Calculated properties

With LDA, we obtain for neutral hydrogen at an interstitial site (Hᵢ) in ZrCo₃Si₂ in C2/m (36-atom cell, from the pure elements) (remark: doubtful: it includes the strain energy of another functional's geometry) a formation enthalpy of -0.55 eV.
With r²SCAN+SOC, we obtain for the neutral hafnium vacancy (V_Hf) (site 7 of 7) in Hf₇TaC₆N₂ in Cm (48-atom cell, from the pure elements) (remark: doubtful: it includes the strain energy of another functional's geometry) a formation enthalpy of 7.08 eV.
Calculations on a neutral Ta vacancy (6-fold site) in Ti3Ta3C4Si2 in P-3m1 (48-atom cell, from the pure elements) with r²SCAN+SOC (remark: doubtful: it includes the strain energy of another functional's geometry) yield a formation enthalpy of 5.72 eV.
Calculations on the neutral tin vacancy (V_Sn) (site 1 of 3) in PbSnS₂ in C2/m (48-atom cell, from the pure elements) with SevenNet-0 (machine-learned potential) yield a formation enthalpy of 0.33 eV.
With r²SCAN, we obtain for the neutral copper vacancy (V_Cu) in TiCu₂Ge in P4/mmm (32-atom cell, from the pure elements) a formation enthalpy of 0.94 eV.
With HSE06, we obtain for the neutral copper self-interstitial (Cuᵢ) in Co₂AgCu₂Al₅ in Cm (30-atom cell, from the pure elements) (remark: doubtful: it includes the strain energy of another functional's geometry) a formation enthalpy of -0.03 eV.
With PBEsol, we obtain for neutral antisite scandium on the aluminum sublattice (Sc_Al) in LaScAl₂ in Fm3̄m (32-atom cell, from the pure elements) a formation enthalpy of 0.79 eV.
With HSE06, we obtain for the neutral magnesium vacancy (V_Mg) (13-fold site) in Mg₆CuGa₂ in P6̄2m (27-atom cell, from the pure elements) (remark: doubtful: it includes the strain energy of another functional's geometry) a formation enthalpy of 0.90 eV.
Calculations on the neutral carbon self-interstitial (Cᵢ) in ScTi₂InC in P4/mmm (30-atom cell, from the pure elements) with r²SCAN yield a formation enthalpy of -0.61 eV.
Calculations on neutral antisite arsenic on the gallium sublattice (As_Ga) (site 2 of 3) in In₅Ga₃As₄Sb₄ in P1 (32-atom cell, from the pure elements) with r²SCAN yield a formation enthalpy of 1.53 eV.
Calculations on the neutral silver vacancy (V_Ag) in KAgCl₃ in C2/c (30-atom cell, from the pure elements) with r²SCAN+D3(BJ)-ATM (remark: doubtful: it includes the strain energy of another functional's geometry) yield a formation enthalpy of 2.55 eV.
Calculations on a neutral Ti vacancy (11-fold site) in Ti6AuAs2 in P31m (27-atom cell, from the pure elements) with HSE06 (remark: doubtful: it includes the strain energy of another functional's geometry) yield a formation enthalpy of 1.88 eV.
With SevenNet-l3i5 (machine-learned potential), we obtain for a neutral Cl vacancy in a sheet of ZrCl (36-atom cell, Zr-rich) a formation enthalpy of 0.35 eV.
Calculations on neutral antisite palladium on the platinum sublattice (Pd_Pt) in PtPd₃Cu₃ in R3̄ (28-atom cell, from the pure elements) with MS0 (remark: doubtful: it includes the strain energy of another functional's geometry) yield a formation enthalpy of 0.10 eV.
With LDA, we obtain for neutral antisite arsenic on the gallium sublattice (As_Ga) in CuAu-ordered Ga₂AsSb in P4̄m2 (32-atom cell, from the pure elements) (remark: doubtful: it includes the strain energy of another functional's geometry) a formation enthalpy of 1.48 eV.
With PET-OMat-S (machine-learned potential), we obtain for the neutral gold vacancy (V_Au) in La₅Ru₂Au in Fmmm (32-atom cell, from the pure elements) a formation enthalpy of 2.25 eV.